First-principles data

compound, symmetry, functional, result
trigonal NbSiC2, "P3m1, #156", MACE-MPA-0 (machine-learned potential), volume 13 Å³/atom
cubic K3Bi, Fm-3m, DFT-PBEsol, mean electron effective mass 0.05 m_e